Simulation summary

DFT-r2SCAN predicts that Er on C's site in C (space group Fd-3m) has a distance from the Er atom to its nearest neighbour, C (charge -1) of 1.94 Å and a displacement of the Er atom from the lattice site (charge -1) of 0.11 Å.
DD-RSH-CAM gives an erbium-on-silicon substitution in 3C-silicon carbide (space group No. 216) a distance from the Er atom to its nearest neighbour, C (charge +1) of 2.20 Å, a displacement of the Er atom from the lattice site (charge +1) of 0.18 Å, a distance from the Er atom to its nearest neighbour, C (charge 0) of 2.20 Å, a displacement of the Er atom from the lattice site (charge 0) of 0.17 Å, a distance from the Er atom to its nearest neighbour, C (charge -1) of 2.20 Å and a displacement of the Er atom from the lattice site (charge -1) of 0.01 Å.